{"formula": "orthorhombic SiZn3", "sg": "No. 65", "xc": "BEEF-vdW", "remark": "without LO-TO splitting", "highest-frequency Γ mode without LO–TO splitting [cm-1]": 206}